First-principles data

## monoclinic HfO2(010) between TiN(001) electrodes with 7.5 more O per nm², added F atom (bonded to 3 Ti at 2.04 to 2.47 Å and 1 Hf at 2.69 Å; 0.6 Å outside the electrode's outer plane) at interstitial F (0.6 Å outside the electrode's outer plane) in a stack
r2SCAN ΔSCF results
remark: atoms' shifts narrowly missed their lab check; one small model of the interface; includes a wider rearrangement of the stack; atoms move off their sites; the oxide's binding energies are probably too high
F 1s core-electron binding energy (CEBE) from the Fermi level, with one-line calibration to experiment: 685.10 eV

## bilayer of BiTeBr (Te-Bi-Br from the bottom) in AbC AcB stacking, site letters run upward through the stack, cations lowercase and anions uppercase
r2SCAN+rVV10 results
remark: not checked against measurements
VBM relative to the vacuum level above (at 0.24 of the way from Γ to K): -6.755 eV
wavefunction weight on layer 1 from the bottom at the valence band edge E_v: 4 %
wavefunction weight on layer 2 from the bottom at the valence band edge E_v: 96 %
vacuum-aligned CBM at the Gamma point (top-side vacuum reference): -5.546 eV
layer-projected weight of the conduction band minimum (CBM) on layer 1 from the bottom: 94 %
layer-projected weight of the conduction band minimum (CBM) on layer 2 from the bottom: 6 %

## CHCC/D0_23-ZrAl3(110) (Al-terminated)
optB88-vdW//rev-vdW-DF2 results
remark: the same calculation in rev-vdW-DF2 missed its lab check
formation energy w.r.t. CH4(g) + H2(g): 4.12 eV

## aqueous Si–Si hydrolysis of the silicon model cluster SiF3–SiH2F, associative route in pure H₂O, 3 explicit waters in addition to the reactants
r2SCAN-D4/SMD//B3LYP-D4 results
remark: this method missed its lab check; the change with temperature is unreliable
log10 of the Eyring rate constant per bond (s⁻¹) in pure water at 80 °C: 0.0
log10 of the Eyring rate constant per bond (s⁻¹) in pure water at 160 °C: 0.8

## am-InGaZnO4, Ga atom (neighbours O at 1.80, 1.81 and 1.94 Å; nearest metal Zn at 2.89 Å; 1.78 Å from the defect) with the most spin in its sphere at an O vacancy holding one H (charge 0; as H on metal; the missing O was bonded to 2 Ga and 1 Zn; nearest metals Ga at 1.7 Å, Ga at 1.8 Å, Zn at 2.0 Å, Zn at 3.8 Å and In at 3.8 Å)
r2SCAN results
remark: a learned potential made the glass; it may ionize in a larger cell; this form is never the stable one in HSE06
s-channel spin population in the atom's projector augmented-wave sphere: 0.111 electrons
α minus β p-electron population in the atom's PAW sphere: 0.115 electrons
d spin density integrated over the atom's PAW sphere: 0.007 electrons

## amorphous SiO2 with a surface OH density of 4.1 nm⁻², band of the bend of OH bonded to Si (mixed with the antisymmetric Si-O stretch of OH bonded to Si; the 3rd highest in wavenumber of 3 such; one mode per cell) at the reacting site after the step (O)2Hf(NEtMe)2* + H2O → (O)2Hf(NEtMe)(OH)* + HNEtMe (earlier: Hf(NEtMe)4 binds at O-H and loses NEtMe as HNEtMe, then the grafted group loses NEtMe as HNEtMe to another O-H), 1.5 nm² supercell
PBEsol results
remark: such values missed their lab check in r2SCAN+rVV10; one small patch, and a learned potential made the glass; the product may have lower forms
band position (harmonic approximation): 832 cm⁻¹

## bcc Mo symmetric tilt Σ9 (114)/[1-10] GB with Pb solute, one segregated atom for every 0.84 nm² of boundary
RPBE results
remark: only its sign in r2SCAN was checked against measurements
Rice-Wang change in work of separation per solute atom, solute at its most stable site on either fracture surface (negative if embrittling): -2.20 eV

## SiC (P6_3mc), 6H structure, tensile strain applied along [2-1-10], other strain components free to relax
PBEsol results
remark: the same calculation in r2SCAN missed its lab check
theoretical tensile strength, taken at the first true-stress peak: 55.0 GPa

## N substituting for O near the a-Al2O3/a-InGaZnO4 interface, 2.5 angstroms inside the InGaZnO4 (amorphous) from interface 1
HSE06 results
remark: one site in one model; a metastable level; the glass itself may hold the carrier; includes a wider rearrangement of the stack; this method missed its lab check
thermodynamic charge-state transition energy (+5/+4) measured from the valence band top of amorphous InGaZnO4: 2.26 eV

## CH3CNC(CH2)CH2(ads) → CH2C(CH2)NCCH2(ads) + H(ads) on CoSi2(110) with mixed Co/Si termination
rev-vdW-DF2 results
breaking C-H bond distance at the TS: 1.54 Å
imaginary frequency of the transition state (magnitude, rigid slab): 814 cm⁻¹
net charge on the adsorbate at the saddle point (Bader partitioning): -2.21 e
ZPE correction to the forward barrier: -0.09 eV

## Al substitutionals on Ti sites at the (101) TB in C54 TiSi2, coverage of 1.24 solute atoms per nm², with c the longest axis and a the shortest
LAK + Landauer transport results
remark: the same calculation in r2SCAN missed its lab check on pure metals' clean boundaries; may not be converged
solute contribution to the specific grain boundary resistance: 0.166 fΩ m²
specific resistance (resistance × area): 1.13 fΩ m²
R̄: 42.2 %
Landauer conductance per unit area: 0.3736 ×10¹⁵ S/m²

## a-Si:H supercell of composition H12Si108 (hydrogen atomic fraction 10%), reaction Si-Si + HBr → Si-Br + H-Si of one molecule with one Si-Si bond, at one 2.43 Å bond picked for a low transition state, with the attacked Si bonded to 4 Si, and the leaving Si to 4 Si at angles of 94°, 104° and 126° to the bond, with the molecule beside it, before it reacts
r2SCAN+rVV10 results
remark: a learned potential made the glass
Bader charge on Si at the site of attack: -0.02 e
Bader charge of the leaving silicon: -0.09 e
net atomic charge of the molecule's Br from Bader analysis: -0.16 e
net Bader charge on the transferring H: 0.14 e

## near-interface V_O for SiO2 on the polar c-plane faces of 4H-SiC, 2.6 Å into the amorphous SiO2 from interface 2, the C face, (000-1), of 4H-SiC against SiO2, total charge 0, reaction: Si-Si + H2 → Si-H + H-Si
r2SCAN results
remark: one path at one site in one model; only H's modes are counted; not checked against measurements
zero-point energy of the transition state minus that of the reactant state, with hydrogen: 0.051 eV
zero-point vibrational energy (ZPVE) correction to the forward barrier height, deuterium case: 0.036 eV
ZPE correction to the reverse activation energy (H): -0.121 eV
zero-point vibrational energy correction to the reverse activation barrier, deuterium isotope: -0.085 eV
zero-point energy correction to the reaction energy, with hydrogen: 0.172 eV
ΔZPE of reaction for D: 0.121 eV

## clean (0001) surface of hexagonal La2O3, I atom (bonded to 3 La of the surface) of reacted SiH2I2 (split into H2ISi (on La and O) and I (on La)), adsorbed at an areal density of 0.83/nm²
HSE06 ΔSCF on r2SCAN+rVV10 geometries results
remark: its lab check passed, but had no case like this; other products may be lower; a little less sure, as it converged slowly
I 3d5/2 BE (vs. E_vac of the adsorbate-free surface, one-point calibration to experiment): 623.49 eV

## SnO2 in non-crystalline form, one Ar atom, at one cell's bottleneck, in a ring of 5 Sn and 5 O atoms, centred 1.46 Å from the nearest atom of the undisturbed glass, closest contact Ar to O 2.46 Å
rev-vdW-DF2 on r2SCAN+rVV10 geometries results
remark: not checked against measurements; a learned potential made the glass; bonds of the glass change
permeation barrier (highest point on the lowest-barrier path through the glass, relative to the free gas): 4.04 eV
diffusion barrier (highest point on the lowest-barrier path through the glass, relative to the lowest-energy site): 2.86 eV

## aqueous cleavage of the Si-O bond of Si-OH at a corner of the cube Si8O12, whose other corners bear H (a cluster model of SiO2) by acid hydrolysis with H3O⁺, explicit solvation by 3 further H2O, 1 mol dm⁻³ etchant, by an associative mechanism
r2SCAN-D4/SMD//B3LYP-D4 results
remark: this method missed its lab check; probably too high, as the hydronium must stay beside the bond
G_rel of the reactant complex (RC) at 25 °C, with the infinitely separated reactants set to zero: 31.2 kJ mol⁻¹
ΔG‡(TS1) relative to separated reactants (Si–O formation + 2 H transfers, 25 °C): 85.1 kJ mol⁻¹
G_rel of the intermediate (adduct, 25 °C, separated reactants as reference): 79.4 kJ mol⁻¹
ΔG‡ of TS2 (Si–O scission with 2 H transfers, 25 °C) measured from the separated reactants: 89.3 kJ mol⁻¹
ΔG(separated reactants → product complex) at 25 °C: 32.7 kJ mol⁻¹

## Si–Si cleavage through H3PO4-assisted water attack on Si(SiH3)2F-SiH3 (a molecular model of silicon) in aqueous solution, explicit solvation by 3 further H2O, 1 mol dm⁻³ etchant, associative mechanism as an alternative to the lowest route found
PBE0-D3(BJ)/SMD//B3LYP-D4 results
remark: this method missed its lab check
maximum Gibbs energy rise from the reactants or any minimum to a later transition state at 25 °C: 118.9 kJ mol⁻¹

## gas-phase ligand-exchange reaction TiH2I2 + AlH3 → TiH3I + AlH2I
PW6B95-D3(BJ)//ωB97X-D3(BJ) results
remark: not checked against measurements
reaction enthalpy ΔH_r (298 K): 48.0 kJ mol⁻¹

## clean W(110), one impact of a neutral 50 eV Ar atom, incidence angle 30° from the surface normal, impact parameters 1.73 and 0.96 Å to two top-layer W atoms, slab at 0 K, depth measured from the topmost host atom, positive inward
r2SCAN molecular dynamics results
remark: one trajectory, not a mean
lattice kinetic energy of the slab at time 26.8 fs: 1.05 eV
lattice kinetic energy of the slab at time 29.2 fs: 4.35 eV
lattice kinetic energy of the slab at time 43 fs: 25.14 eV
lattice kinetic energy of the slab at time 57.1 fs: 17.52 eV
lattice kinetic energy of the slab at time 77 fs: 15.23 eV
lattice kinetic energy of the slab at time 90.1 fs: 16.09 eV

## the aqueous reaction H2O2 + Ti(NH2)3(NHTi(NH2)3) → Ti(NH2)4 + Ti(NH2)3(OOH), undissociated molecules at 1 mol/L in pure water, no explicit solvent
DLPNO-CCSD(T)/CBS//B3LYP-D4 plus ωB97M-V/SMD solvation results
remark: checked against only a few measurements
reaction free energy at 25 °C: -11.8 kJ mol⁻¹

## wurtzite GaN (P6_3mc), (N_i–Si_Ga) defect complex, charge +1, spin 1/2, about Cs symmetry, nucleus: Ga with 4 N at 1.91 to 1.94 Å, 2.6 Å from the atom with the most spin
PBEsol on HSE06 geometries results
⁶⁹Ga quadrupole coupling constant: 33.7 MHz
net spin within the atom's Voronoi cell: 0.028 electrons

## amorphous In-Ga-Zn oxide (In:Ga:Zn = 10:1:1), Ga atom (with a share of the trapped electrons; neighbours O at 1.91, 1.92 and 1.96 Å; nearest metal In at 2.80 Å; 1.59 Å from the defect) at an O vacancy with one H 3.3 Å away (charge -1; as H on metal; the missing O was bonded to 2 Ga and 1 Zn; the metals nearest to the vacant site are Ga at 1.6 Å, In at 2.0 Å, Ga at 2.2 Å, Zn at 3.3 Å and In at 3.7 Å)
r2SCAN ΔSCF results
remark: not checked against measurements; a learned potential made the glass; it may ionize in a larger cell; metals trap two of the electrons, and in HSE06 such forms are almost never as stable as charge +1; includes a lasting rearrangement of the glass; without the cell's charged background, about 0.2 eV higher per unit of positive charge
Ga 2p XPS binding energy shift vs. the mean over Ga atoms in the defect-free film: -0.67 eV

## gas-phase dissociative electron attachment e⁻ + Al(OH)(Me-amd)2 → Al(OH)(Me-amd) + Me-amd⁻, Me-amd: N,N'-dimethylacetamidinato
PBE0-D3(BJ)//ωB97X-D3(BJ) results
remark: not checked against measurements
thermochemical reaction threshold ΔE(0 K): 2.99 eV

## 180° domain wall on (11-20) in R3c LiTaO3, Y wall, +3% biaxial strain perpendicular to the polar axis
HSE06 on r2SCAN+rVV10 geometries results
remark: not checked against measurements
domain-wall energy: 66.3 mJ/m²
domain-wall motion barrier per unit wall area: 16.6 mJ/m²